{"compound": "Mo(321) with adsorbed CH₃Br", "method": "rev-vdW-DF2", "shortest Br-Mo distance (adsorbate Br, surface Mo) [Å]": 2.67, "longest C-H bond length in the adsorbate [Å]": 1.10, "C–Br bond distance in the adsorbate [Å]": 2.06}